{"formula": "HfTi₃Nb₂N₆", "sg": "P3m1, no. 156", "xc": "GGA-PBE", "density of electronic states g(E) within roughly 0.4 eV on either side of the Fermi level [states/eV per atom]": 0.417}
{"formula": "Ca₅Ni₂Ag", "sg": "I4/mcm, no. 140", "xc": "GGA-PBE", "largest on-site spin moment [Bohr magnetons]": 0.000}
{"formula": "In₂Al₂N₃P", "sg": "Pmm2, no. 25", "case": "+3% uniaxial strain along [100]", "xc": "PET-OMAD-S (machine-learned potential)", "total energy per atom referenced to zero strain [meV per atom]": 5.987, "σ_uniaxial (tensile > 0) [GPa]": 4.250}
{"formula": "TiGe₂O₆", "sg": "C2, no. 5", "xc": "MS2", "remark": "doubtful", "hole effective mass (harmonic mean over directions) [m0]": 3.889}
{"formula": "B₆N₅Sb", "sg": "Cm, no. 8", "xc": "DFT-LDA", "density of electronic states g(E) within roughly 0.4 eV on either side of the Fermi level [states/eV per atom]": 0.074}
{"formula": "KRbBi₂F₈", "sg": "P2/m, no. 10", "xc": "SevenNet-0+D3(BJ) (machine-learned potential)", "lowest zone-centre optic mode frequency (negative when imaginary) [cm-1]": 28.54}
{"formula": "AlGa₂N₃", "sg": "Imm2, no. 44", "xc": "MACE-MPA-0+D3(BJ) (machine-learned potential)", "lowest zone-centre optic mode frequency (negative when imaginary) [cm-1]": 160.1}
{"formula": "MnNBr", "sg": "P-6m2", "case": "at 1 GPa", "xc": "rVV10", "remark": "not the ground state", "net magnetic moment μ [Bohr magnetons per atom]": 1.33}